First-principles data

At the PBE0 level, In₂Se₂Te₂Zn [C2, No. 5] shows a theoretical electronic band gap of 2.13 eV.

At the DFT (LDA) level, CdPSeTe₂ [C2/m, No. 12] (remark: without LO-TO splitting) shows a highest Γ-point phonon frequency of 429 cm⁻¹.